Calculations on LuZn3 (space group P6_3/mmc) with r2SCAN meta-GGA yield a crystallographic density Dx of 8.92 g/cm³, a crystal binding energy relative to isolated atoms of 2.50 eV atom⁻¹ and a D(EF) of 0.39 per eV per atom. Calculations on KCaSb (space group F-43m) with r2SCAN meta-GGA yield a crystallographic density Dx of 2.85 g/cm³, a decomposition energy (negative if stable) of 147 meV/atom and a crystal binding energy relative to isolated atoms of 2.67 eV atom⁻¹. With r2SCAN meta-GGA, we obtain for RbKCu2F6 (space group I422) a crystallographic density Dx of 4.42 g/cm³, a decomposition energy (negative if stable) of 2 meV/atom and a crystal binding energy relative to isolated atoms of 3.85 eV atom⁻¹. Calculations on PtSnTe (space group Pca2_1) with r2SCAN+rVV10 yield a crystallographic density Dx of 10.59 g/cm³, a decomposition energy (negative if stable) of -100 meV/atom and a crystal binding energy relative to isolated atoms of 4.61 eV atom⁻¹. Calculations on SrHg3 (space group P6_3/mmc) with DFT (PBE) yield a crystallographic density Dx of 10.11 g/cm³, a decomposition energy (negative if stable) of -35 meV/atom, a crystal binding energy relative to isolated atoms of 0.96 eV atom⁻¹ and a D(EF) of 0.58 per eV per atom. Calculations on TmRh6As4 (space group P-6m2) with r2SCAN meta-GGA yield a crystallographic density Dx of 10.62 g/cm³, a decomposition energy (negative if stable) of 8 meV/atom and a D(EF) of 0.48 per eV per atom. Calculations on LaAcCu2Te4 (space group C2/m) with DFT (PBEsol) yield a crystallographic density Dx of 6.98 g/cm³ and a D(EF) of 0.04 per eV per atom. Calculations on Sc2Pt5In4 (space group P4/mmm) with r2SCAN meta-GGA yield a crystallographic density Dx of 12.18 g/cm³, a decomposition energy (negative if stable) of 56 meV/atom, a crystal binding energy relative to isolated atoms of 5.04 eV atom⁻¹ and a D(EF) of 0.43 per eV per atom. Calculations on Cs2BeSiO4 (space group Cm) with r2SCAN+rVV10 yield a crystallographic density Dx of 4.30 g/cm³ and a crystal binding energy relative to isolated atoms of 5.34 eV atom⁻¹. Calculations on CrCl3 (space group Pm-3m) with DFT (PBE) yield a crystallographic density Dx of 2.52 g/cm³ and a crystal binding energy relative to isolated atoms of 2.96 eV atom⁻¹. As measured, CrCl3 (hexagonal) has a density of 2.87 g/cm³ (298 K). As measured, CrCl3 (phase not stated) has a cohesive energy of 3.19 eV per atom (heats of formation). With DFT (PBE), we obtain for CeTe2 (space group P4/nmm) a crystallographic density Dx of 7.01 g/cm³, a decomposition energy (negative if stable) of 9 meV/atom, a crystal binding energy relative to isolated atoms of 4.30 eV atom⁻¹ and a D(EF) of 1.29 per eV per atom. Calculations on Ta2O5 (space group C2/m) with r2SCAN meta-GGA yield a crystallographic density Dx of 7.59 g/cm³, a decomposition energy (negative if stable) of 14 meV/atom and a crystal binding energy relative to isolated atoms of 7.38 eV atom⁻¹. Measurements on Ta2O5 (phase not stated) find a cohesive energy of 7.16 eV per atom (atomization enthalpy at 298 K, from measured heats, thermochemical cycle). Measurements on Ta2O5 (α, tetragonal) find a density of 8.53 g/cm³ (X-ray). With r2SCAN+rVV10, we obtain for KNaCu2O4 (space group Pmmn) a crystallographic density Dx of 3.64 g/cm³, a decomposition energy (negative if stable) of 23 meV/atom and a crystal binding energy relative to isolated atoms of 3.87 eV atom⁻¹. With r2SCAN meta-GGA, we obtain for LiRhHg (space group I4mm) a crystallographic density Dx of 11.17 g/cm³, a decomposition energy (negative if stable) of 162 meV/atom, a crystal binding energy relative to isolated atoms of 2.58 eV atom⁻¹ and a D(EF) of 0.41 per eV per atom. With r2SCAN meta-GGA, we obtain for Na2MnP (space group P4/nmm) a crystallographic density Dx of 2.39 g/cm³, a decomposition energy (negative if stable) of 43 meV/atom, a crystal binding energy relative to isolated atoms of 2.68 eV atom⁻¹ and a D(EF) of 0.16 per eV per atom. Calculations on ErPdSn (space group P-62m) with DFT (PBE) yield a crystallographic density Dx of 10.04 g/cm³, a decomposition energy (negative if stable) of -98 meV/atom and a D(EF) of 0.41 per eV per atom. With r2SCAN meta-GGA, we obtain for Cs3IrO5 (space group P4/mbm) a crystallographic density Dx of 5.33 g/cm³ and a crystal binding energy relative to isolated atoms of 3.66 eV atom⁻¹. With r2SCAN meta-GGA, we obtain for Ba2AuBi (space group Fm-3m) a crystallographic density Dx of 7.76 g/cm³, a decomposition energy (negative if stable) of 25 meV/atom and a crystal binding energy relative to isolated atoms of 3.47 eV atom⁻¹. Calculations on Li2CuPO4 (space group Pmn2_1) with r2SCAN meta-GGA yield a crystallographic density Dx of 3.56 g/cm³, a decomposition energy (negative if stable) of 55 meV/atom and a crystal binding energy relative to isolated atoms of 4.85 eV atom⁻¹. Calculations on KNaPd2S4 (space group C2/m) with r2SCAN+rVV10 yield a crystallographic density Dx of 3.98 g/cm³ and a crystal binding energy relative to isolated atoms of 3.66 eV atom⁻¹. With r2SCAN meta-GGA, we obtain for L12 MnZn3 a crystallographic density Dx of 7.54 g/cm³, a decomposition energy (negative if stable) of -24 meV/atom, a crystal binding energy relative to isolated atoms of 2.01 eV atom⁻¹ and a D(EF) of 0.37 per eV per atom. Calculations on Sr(IO3)2 (space group P-3c1) with r2SCAN+rVV10 yield a crystallographic density Dx of 4.73 g/cm³, a decomposition energy (negative if stable) of 77 meV/atom and a crystal binding energy relative to isolated atoms of 3.56 eV atom⁻¹. Experimentally, Sr(IO3)2 (P-1) has a density of 5.045 g/cm³ (288 K). With r2SCAN meta-GGA, we obtain for ordered Ba0.5Ca0.5TaO3 (space group P4/mmm) a crystallographic density Dx of 7.99 g/cm³, a decomposition energy (negative if stable) of 122 meV/atom, a crystal binding energy relative to isolated atoms of 6.78 eV atom⁻¹ and a D(EF) of 0.23 per eV per atom. With r2SCAN meta-GGA, we obtain for Fe5B2 (space group Cmmm) a crystallographic density Dx of 7.34 g/cm³, a decomposition energy (negative if stable) of 21 meV/atom, a crystal binding energy relative to isolated atoms of 5.29 eV atom⁻¹ and a D(EF) of 0.35 per eV per atom. Calculations on FeHf(BO3)2 (space group R-3) with DFT (PBE) yield a crystallographic density Dx of 5.68 g/cm³, a decomposition energy (negative if stable) of 62 meV/atom and a crystal binding energy relative to isolated atoms of 6.64 eV atom⁻¹. With r2SCAN meta-GGA, we obtain for Ta3Co3B2P (space group P-6) a crystallographic density Dx of 12.43 g/cm³, a decomposition energy (negative if stable) of 58 meV/atom, a crystal binding energy relative to isolated atoms of 6.60 eV atom⁻¹ and a D(EF) of 0.41 per eV per atom. With r2SCAN meta-GGA, we obtain for ScCr(BO3)2 (space group R-3) a crystallographic density Dx of 3.82 g/cm³, a decomposition energy (negative if stable) of 3 meV/atom and a crystal binding energy relative to isolated atoms of 6.59 eV atom⁻¹. Calculations on Hf(TeO3)2 (space group P2_1/c) with DFT (PBE) yield a crystallographic density Dx of 5.10 g/cm³, a decomposition energy (negative if stable) of 13 meV/atom and a crystal binding energy relative to isolated atoms of 5.15 eV atom⁻¹. Calculations on K4Li2Sm3H10 (space group I4/mmm) with DFT (PBE) yield a crystallographic density Dx of 2.75 g/cm³ and a D(EF) of 0.18 per eV per atom. Calculations on Zr2Pt2In (space group P4_2/mnm) with r2SCAN meta-GGA yield a crystallographic density Dx of 11.76 g/cm³, a crystal binding energy relative to isolated atoms of 6.09 eV atom⁻¹ and a D(EF) of 0.53 per eV per atom. Calculations on Ba2MnSb2O (space group I-4m2) with r2SCAN meta-GGA yield a crystallographic density Dx of 5.52 g/cm³, a decomposition energy (negative if stable) of 156 meV/atom, a crystal binding energy relative to isolated atoms of 3.90 eV atom⁻¹ and a D(EF) of 0.09 per eV per atom. Calculations on IrBi2 (space group P2_1/c) with r2SCAN meta-GGA yield a crystallographic density Dx of 13.48 g/cm³, a decomposition energy (negative if stable) of -2 meV/atom, a crystal binding energy relative to isolated atoms of 3.95 eV atom⁻¹ and a D(EF) of 0.08 per eV per atom.